| crystal | symmetry | method | incompressibility [GPa] |
|---|---|---|---|
| Ge₃STe₂ | I4/mmm | LDA | 61 |
| MgZnGe₂O₆ | R3 | PET-OMAD-S (machine-learned potential) | 175 |